Computed values

[HSE06] O vacancy near the monoclinic-ZrO2(001)/amorphous-SiO2 interface, d = 5.9 Å from interface 1 into the monoclinic ZrO2 layer, site with 3 Zr nearest neighbours (remark: one site in one model; shallow levels aren't counted): thermodynamically stable charge state at EF = E_VBM of monoclinic ZrO2 = 2 e, stable charge state at EF = E_CBM of monoclinic ZrO2 = -1 e